DFT results

ZrAuGa (P63mc) by r2SCAN => unit-cell parameter a 4.380 Å, unit-cell edge length c 6.708 Å, mass density 10.66 g/cm3, average nearest-neighbor distance ⟨dNN⟩ 2.676 Å
LiMgIrSn (F-43m) by HISS => single-crystal elastic constant C44 87.52 GPa, Voigt-Reuss-Hill Poisson ratio ν_VRH 0.301, polycrystalline P-wave velocity 4.618 km s⁻¹, aggregate shear-wave velocity VS 2.466 km s⁻¹, elastic-constant Debye temperature TD 325.9 K
wurtzite CdTe (P63mc), +1.5% shear strain between [11-20] and [1-100] by HSE06 => lowest optical phonon frequency at Γ (imaginary shown as negative) 30.18 cm^-1
Pt3Ge (Pm-3m), in the Ni3Ge lattice by r2SCAN => DOS within ~0.2 eV of EF 0.256 states/eV per atom, mean Fermi speed 5.089 10⁵ m/s
Al5NAs4 (R3m) by PBEsol => calculated bandgap 0.0 eV
SiGeO4 (Pnc2) by DD-PBE0 => calculated minimum direct band gap 6.464 eV
LiInAs (P-3m1) by PET-OMat-S (machine-learned potential) => G_Hill 24.35 GPa, E_VRH 60.25 GPa, single-crystal elastic constant C11 72.65 GPa, single-crystal elastic constant C12 17.92 GPa, single-crystal elastic constant C13 21.41 GPa, single-crystal elastic constant C33 77.73 GPa
Hf3ZnAl2 (P4/mmm) by PET-MAD-S 1.6 (machine-learned potential) => G_Hill 59.31 GPa, E_VRH 151.2 GPa, single-crystal elastic constant C11 179.4 GPa, single-crystal elastic constant C12 69.34 GPa, single-crystal elastic constant C13 89.16 GPa, single-crystal elastic constant C33 152.6 GPa
BiCuSeO (P4/nmm), at 3 GPa by M05-2X => calculated bandgap 4.3 eV [experimental value: BiCuSeO (ZrSiCuAs type, P4/nmm) at ambient pressure: band gap 0.8 eV (indirect)]
RbCu3SSe (P3m1) by r2SCAN+SOC => formation energy from the elements -0.6 eV atom⁻¹
Ta2WV2C5 (P3m1) by r2SCAN => calculated bandgap 0.0 eV
PdCuAsO (P4/nmm) by r2SCAN => volume per atom 16 Å^3/atom